Relaxed structures from a DFT study of aniline adsorbed on α-cristobalite SiO2(101) with 4.9 Cl per nm²

They can include metastable forms and reference structures, such as a clean host or a free molecule. Learned potentials proposed many of the starting structures, and made any amorphous part.

A slab (C6Cl8H15NO56Si32), relaxed in r2SCAN+rVV10 with the first 40 atoms held:
118
Lattice="12.8567 0 0 -2.0524 12.6918 0 0 0 30" pbc="T T F"
H 7.08 2.814 5
H 3.353 5.987 5
H -0.375 9.16 5
H 8.755 12.333 5
H 1.73 0.184 5.474
H 10.859 3.357 5.474
H 7.132 6.53 5.474
H 3.405 9.703 5.474
O 5.86 1.102 6.332
O 2.133 4.275 6.332
O 11.262 7.448 6.332
O 7.535 10.621 6.332
Si 6.589 2.542 6.355
Si 2.862 5.715 6.355
Si -0.866 8.888 6.355
Si 8.264 12.061 6.355
Si 2.254 0.294 6.843
O 9.267 0.518 6.773
Si 11.383 3.467 6.843
O 5.539 3.691 6.773
Si 7.656 6.64 6.843
O 1.812 6.864 6.773
Si 3.929 9.813 6.843
O 10.941 10.037 6.773
O 0 2.816 6.898
O 9.129 5.989 6.898
O 5.402 9.162 6.898
O 1.675 12.335 6.898
Si 5.232 0.017 7.345
O 2.383 1.84 7.29
Si 1.505 3.19 7.345
O 11.512 5.013 7.29
Si 10.634 6.363 7.345
O 7.785 8.186 7.29
Si 6.907 9.536 7.345
O 4.058 11.358 7.29
O 7.806 2.577 7.414
O 4.078 5.75 7.414
O 0.351 8.923 7.414
O 9.48 12.096 7.414
Si 9.104 1.718 7.845
Si 5.376 4.892 7.841
Si 1.649 8.064 7.842
Si 10.778 11.237 7.843
O 10.406 2.675 7.865
O 6.679 5.848 7.865
O 2.953 9.02 7.866
O -0.773 12.19 7.865
O 5.261 0.642 8.836
O 1.548 3.844 8.825
O 10.664 6.988 8.835
O 6.942 10.159 8.838
O 8.915 1.113 9.329
O 5.176 4.284 9.319
O 1.448 7.458 9.322
O 10.575 10.635 9.325
Si 4.765 0.381 10.348
O 0.318 2.097 10.28
Si 1.034 3.544 10.326
Si 10.168 6.728 10.348
O 9.422 5.297 10.391
O 5.709 8.468 10.397
Si 6.446 9.902 10.351
O 2.001 11.627 10.398
O 11.053 0.622 10.815
Si 9.581 1.276 10.796
O 3.72 1.527 10.785
O 7.306 3.777 10.801
Si 5.834 4.441 10.786
O -0.018 4.679 10.787
O 3.587 6.954 10.794
Si 2.107 7.604 10.789
O 9.132 7.889 10.774
O -0.139 10.135 10.789
Si -1.613 10.798 10.788
O 5.405 11.06 10.777
O 9.713 2.833 11.198
O 5.988 5.998 11.19
O 2.25 9.158 11.208
O -1.46 12.351 11.192
Si 12.554 0.996 11.288
Si 8.79 4.145 11.322
Si 5.07 7.313 11.319
Si 1.344 10.483 11.322
O 6.022 0.461 11.361
O 2.27 3.595 11.365
O 11.42 6.781 11.364
O 7.691 9.966 11.377
O 8.62 0.512 11.845
Si 3.561 2.75 11.834
O 4.873 3.686 11.832
Si -0.163 5.906 11.833
O 1.162 6.824 11.831
Si 8.981 9.108 11.825
O 10.303 10.023 11.842
Si 5.248 12.286 11.816
Cl -0.265 1.739 13.153
Cl 5.001 7.916 13.249
Cl 1.266 11.094 13.249
Cl 8.715 4.747 13.251
Cl 3.321 2.074 13.716
Cl -0.449 5.248 13.715
Cl 8.709 8.374 13.692
Cl 4.947 11.6 13.698
H 7.487 11.55 14.304
N 8.461 11.687 14.531
H 9.043 1.201 14.665
H 8.893 10.834 14.847
C 10.785 0.115 15.308
C 9.949 1.236 15.261
C 10.292 2.393 15.945
H 9.636 3.254 15.891
C 11.95 0.175 16.079
H 10.554 12.003 16.119
C 11.465 2.459 16.691
C 12.285 1.337 16.756
H 11.73 3.366 17.22
H 0.341 1.366 17.34

A slab (C6Cl8H15NO56Si32), relaxed in r2SCAN+rVV10 with the first 40 atoms held:
118
Lattice="12.8567 0 0 -2.0524 12.6918 0 0 0 30" pbc="T T F"
H 7.08 2.814 5
H 3.353 5.987 5
H -0.375 9.16 5
H 8.755 12.333 5
H 1.73 0.184 5.474
H 10.859 3.357 5.474
H 7.132 6.53 5.474
H 3.405 9.703 5.474
O 5.86 1.102 6.332
O 2.133 4.275 6.332
O 11.262 7.448 6.332
O 7.535 10.621 6.332
Si 6.589 2.542 6.355
Si 2.862 5.715 6.355
Si -0.866 8.888 6.355
Si 8.264 12.061 6.355
Si 2.254 0.294 6.843
O 9.267 0.518 6.773
Si 11.383 3.467 6.843
O 5.539 3.691 6.773
Si 7.656 6.64 6.843
O 1.812 6.864 6.773
Si 3.929 9.813 6.843
O 10.941 10.037 6.773
O 0 2.816 6.898
O 9.129 5.989 6.898
O 5.402 9.162 6.898
O 1.675 12.335 6.898
Si 5.232 0.017 7.345
O 2.383 1.84 7.29
Si 1.505 3.19 7.345
O 11.512 5.013 7.29
Si 10.634 6.363 7.345
O 7.785 8.186 7.29
Si 6.907 9.536 7.345
O 4.058 11.358 7.29
O 7.806 2.577 7.414
O 4.078 5.75 7.414
O 0.351 8.923 7.414
O 9.48 12.096 7.414
Si 9.104 1.718 7.844
Si 5.375 4.891 7.842
Si 1.649 8.064 7.842
Si 10.778 11.238 7.844
O 10.406 2.675 7.865
O 6.679 5.847 7.866
O 2.953 9.02 7.866
O -0.773 12.191 7.865
O 5.261 0.641 8.836
O 1.543 3.841 8.826
O 10.67 6.986 8.835
O 6.94 10.16 8.838
O 8.908 1.11 9.325
O 5.175 4.285 9.322
O 1.448 7.459 9.322
O 10.575 10.64 9.328
Si 4.766 0.379 10.349
O 0.319 2.097 10.297
Si 1.036 3.544 10.33
Si 10.171 6.722 10.345
Si 6.443 9.899 10.35
O 9.425 5.293 10.387
O 5.711 8.462 10.389
O 1.998 11.626 10.395
O 11.049 0.618 10.799
Si 9.575 1.271 10.791
O 3.72 1.525 10.786
O 7.306 3.778 10.801
Si 5.832 4.438 10.79
O -0.017 4.68 10.791
O 3.586 6.956 10.794
Si 2.108 7.608 10.789
O 9.132 7.884 10.766
O -0.142 10.137 10.791
Si -1.615 10.802 10.793
O 5.403 11.053 10.787
O 9.713 2.829 11.19
O 5.984 5.994 11.196
O 2.249 9.161 11.208
O -1.468 12.352 11.206
Si 12.541 0.995 11.295
Si 8.792 4.141 11.318
Si 5.07 7.313 11.317
Si 1.342 10.486 11.324
O 6.021 0.453 11.363
O 2.276 3.6 11.362
O 11.418 6.78 11.367
O 7.691 9.958 11.375
O 8.617 0.513 11.842
Si 3.56 2.746 11.836
O 4.876 3.678 11.836
Si -0.16 5.909 11.834
O 1.162 6.829 11.831
Si 8.981 9.1 11.816
O 10.298 10.023 11.843
Si 5.249 12.282 11.825
Cl 12.536 1.732 13.165
Cl 8.728 4.744 13.248
Cl 5.004 7.926 13.245
Cl 1.258 11.1 13.248
Cl 3.293 2.067 13.713
Cl -0.436 5.264 13.722
Cl 8.716 8.375 13.689
Cl 4.951 11.599 13.706
H 8.316 10.807 14.425
N 8.38 11.806 14.553
H 10.741 10.629 14.776
H 7.481 12.206 14.773
C 10.645 11.536 15.364
C 9.429 12.228 15.363
C 11.373 0.709 16.117
H 10.434 1.254 16.122
H -0.2 11.467 16.081
C -1.134 12.018 16.09
C 0.816 0.504 16.823
C 12.461 1.188 16.832
H 1.662 0.878 17.385
H 12.359 2.102 17.404

A slab (C6Cl8H15NO56Si32), relaxed in r2SCAN+rVV10 with the first 40 atoms held:
118
Lattice="12.8567 0 0 -2.0524 12.6918 0 0 0 30" pbc="T T F"
H 7.08 2.814 5
H 3.353 5.987 5
H -0.375 9.16 5
H 8.755 12.333 5
H 1.73 0.184 5.474
H 10.859 3.357 5.474
H 7.132 6.53 5.474
H 3.405 9.703 5.474
O 5.86 1.102 6.332
O 2.133 4.275 6.332
O 11.262 7.448 6.332
O 7.535 10.621 6.332
Si 6.589 2.542 6.355
Si 2.862 5.715 6.355
Si -0.866 8.888 6.355
Si 8.264 12.061 6.355
Si 2.254 0.294 6.843
O 9.267 0.518 6.773
Si 11.383 3.467 6.843
O 5.539 3.691 6.773
Si 7.656 6.64 6.843
O 1.812 6.864 6.773
Si 3.929 9.813 6.843
O 10.941 10.037 6.773
O 0 2.816 6.898
O 9.129 5.989 6.898
O 5.402 9.162 6.898
O 1.675 12.335 6.898
Si 5.232 0.017 7.345
O 2.383 1.84 7.29
Si 1.505 3.19 7.345
O 11.512 5.013 7.29
Si 10.634 6.363 7.345
O 7.785 8.186 7.29
Si 6.907 9.536 7.345
O 4.058 11.358 7.29
O 7.806 2.577 7.414
O 4.078 5.75 7.414
O 0.351 8.923 7.414
O 9.48 12.096 7.414
Si 9.104 1.718 7.846
Si 5.375 4.892 7.841
Si 1.649 8.064 7.842
Si 10.778 11.238 7.843
O 10.406 2.675 7.865
O 6.679 5.847 7.866
O 2.953 9.02 7.866
O -0.774 12.191 7.865
O 5.258 0.643 8.836
O 1.546 3.842 8.826
O 10.665 6.986 8.836
O 6.943 10.159 8.838
O 8.916 1.112 9.329
O 5.174 4.284 9.319
O 1.448 7.458 9.322
O 10.575 10.635 9.324
Si 4.763 0.382 10.348
O 0.315 2.099 10.289
Si 1.033 3.545 10.328
Si 10.166 6.728 10.348
Si 6.443 9.9 10.349
O 9.42 5.298 10.392
O 5.707 8.466 10.39
O 1.998 11.627 10.398
O 11.052 0.623 10.819
Si 9.579 1.275 10.797
O 3.718 1.527 10.786
O 7.304 3.777 10.798
Si 5.832 4.441 10.786
O -0.018 4.683 10.786
O 3.585 6.954 10.797
Si 2.106 7.606 10.79
O 9.13 7.892 10.771
O -0.141 10.134 10.789
Si -1.614 10.798 10.788
O 5.401 11.057 10.776
O 9.709 2.832 11.2
O 5.987 5.997 11.19
O 2.25 9.159 11.207
O -1.46 12.351 11.191
Si 12.552 0.995 11.294
Si 8.787 4.145 11.321
Si 5.069 7.313 11.317
Si 1.341 10.484 11.322
O 6.021 0.461 11.358
O 2.27 3.597 11.366
O 11.416 6.782 11.366
O 7.686 9.964 11.38
O 8.619 0.507 11.844
Si 3.56 2.75 11.834
O 4.873 3.685 11.832
Si -0.165 5.908 11.834
O 1.159 6.828 11.832
Si 8.98 9.108 11.825
O 10.299 10.026 11.84
Si 5.245 12.284 11.814
Cl -0.27 1.725 13.166
Cl 8.708 4.751 13.249
Cl 5.006 7.92 13.247
Cl 1.262 11.095 13.249
Cl 3.318 2.075 13.716
Cl -0.449 5.248 13.715
Cl 8.712 8.38 13.694
Cl 4.942 11.595 13.695
H 7.506 11.547 14.257
N 8.465 11.72 14.518
H 8.963 1.177 14.608
H 8.917 10.881 14.846
C 9.839 1.239 15.245
C 10.714 0.15 15.316
H 9.413 3.229 15.893
C 10.102 2.396 15.963
C 11.843 0.246 16.137
H 10.478 12.1 16.195
C 12.098 1.409 16.847
C 11.234 2.496 16.764
H 11.431 3.402 17.323
H 0.125 1.465 17.472

A slab (C6Cl8H15NO56Si32), relaxed in r2SCAN+rVV10 with the first 40 atoms held:
118
Lattice="12.8567 0 0 -2.0524 12.6918 0 0 0 30" pbc="T T F"
H 7.08 2.814 5
H 3.353 5.987 5
H -0.375 9.16 5
H 8.755 12.333 5
H 1.73 0.184 5.474
H 10.859 3.357 5.474
H 7.132 6.53 5.474
H 3.405 9.703 5.474
O 5.86 1.102 6.332
O 2.133 4.275 6.332
O 11.262 7.448 6.332
O 7.535 10.621 6.332
Si 6.589 2.542 6.355
Si 2.862 5.715 6.355
Si -0.866 8.888 6.355
Si 8.264 12.061 6.355
Si 2.254 0.294 6.843
O 9.267 0.518 6.773
Si 11.383 3.467 6.843
O 5.539 3.691 6.773
Si 7.656 6.64 6.843
O 1.812 6.864 6.773
Si 3.929 9.813 6.843
O 10.941 10.037 6.773
O 0 2.816 6.898
O 9.129 5.989 6.898
O 5.402 9.162 6.898
O 1.675 12.335 6.898
Si 5.232 0.017 7.345
O 2.383 1.84 7.29
Si 1.505 3.19 7.345
O 11.512 5.013 7.29
Si 10.634 6.363 7.345
O 7.785 8.186 7.29
Si 6.907 9.536 7.345
O 4.058 11.358 7.29
O 7.806 2.577 7.414
O 4.078 5.75 7.414
O 0.351 8.923 7.414
O 9.48 12.096 7.414
Si 9.103 1.718 7.841
Si 5.376 4.892 7.842
Si 1.649 8.064 7.842
Si 10.778 11.237 7.846
O 10.407 2.673 7.867
O 6.68 5.846 7.865
O 2.952 9.02 7.865
O -0.775 12.193 7.865
O 5.263 0.645 8.835
O 1.541 3.837 8.828
O 10.675 6.98 8.835
O 6.939 10.163 8.837
O 8.905 1.105 9.321
O 5.175 4.288 9.323
O 1.449 7.459 9.322
O 10.58 10.649 9.333
Si 4.772 0.392 10.349
O 0.321 2.119 10.337
Si 1.04 3.568 10.338
Si 10.167 6.755 10.349
O 9.419 5.326 10.426
O 5.701 8.476 10.39
Si 6.449 9.906 10.353
O 1.996 11.643 10.403
O 9.145 7.938 10.728
O 11.046 0.624 10.805
Si 9.571 1.283 10.781
O 3.729 1.543 10.781
O 7.312 3.789 10.794
Si 5.839 4.452 10.788
O -0.01 4.705 10.79
O 3.587 6.959 10.794
Si 2.112 7.616 10.787
O -0.14 10.148 10.802
Si -1.62 10.796 10.804
O 5.41 11.069 10.781
O 9.72 2.842 11.164
O 5.989 6.008 11.192
O 2.257 9.172 11.193
O -1.471 12.355 11.22
Si 12.539 0.994 11.292
Si 8.793 4.151 11.327
Si 5.07 7.324 11.319
Si 1.347 10.493 11.325
O 6.03 0.469 11.36
O 2.284 3.62 11.365
O 11.423 6.81 11.362
O 7.686 9.968 11.381
O 8.629 0.524 11.849
Si 3.57 2.763 11.831
O 4.885 3.692 11.84
Si -0.163 5.936 11.833
O 1.165 6.848 11.837
Si 8.973 9.108 11.843
Si 5.255 12.293 11.823
O 10.295 10.031 11.856
Cl 12.492 1.695 13.196
Cl 4.995 7.93 13.247
Cl 8.719 4.675 13.276
Cl 1.286 11.094 13.256
Cl 8.712 8.249 13.64
Cl 3.297 2.076 13.706
Cl -0.446 5.273 13.714
Cl 4.954 11.619 13.707
H 8.926 12.39 13.711
N 8.56 11.564 14.161
H -1.649 11.65 14.281
H 7.586 11.686 14.395
C 10.744 11.171 15.136
C 9.35 11.095 15.212
C -1.326 10.624 16.139
H -0.247 10.692 16.063
C 8.768 10.459 16.312
H 7.687 10.39 16.375
C 10.949 9.987 17.23
C 9.563 9.909 17.306
H -1.29 9.559 18.01
H 9.093 9.419 18.151
